First-principles data

compound	symmetry	case	method	result
trigonal Ge3TeSe2	P3m1	(10-12) facet	r²SCAN+D4	surface energy 0.31 J m-2
rhombohedral Au4Ti3O8	R-3m	-	HSE06	calculated minimum direct band gap 1.23 eV; calculated fundamental gap including spin–orbit effects 1.02 eV